{"compound": "orthorhombic cesium lead bromide", "space_group": "#62", "system": "ε_[100] = -1.2%, uniaxial", "method": "DFT-LDA", "strain energy Es [meV/atom]": 0.286, "tension-positive uniaxial stress [GPa]": -0.225}